Computed values

ωB97X-D3(BJ) run on the gas-phase oxidative addition CoCp(CO) + GeH4 → CoH(GeH3)Cp(CO) finished: q_Hirshfeld(Co) in the product = -0.03 e